When BeCs2GeO4 (F-43m, #216) is calculated with r2SCAN, the formation energy is -2.09 eV/atom.